With r²SCAN, we obtain for substitutional C on the Si site at a perfect 60° dislocation in Si in Fd-3m, no. 227 (Burgers vector 1/2⟨110⟩, line along ⟨110⟩, glide plane (111), core structure: glide set, with a 5/7 ring and its core atoms paired along the line, one defect per 15.4 Å of line) a nearest-neighbor distance of C at the dislocation core, charge state 0 of 1.93 Å, a Löwdin Q(C), core site, charge state 0 of -0.83 e, a distance r from the core center, most stable site, charge state 0 of 2.9 Å and a percentage excess in Voronoi volume, in the pristine core, at its preferred site in charge state 0 of -7.7 %.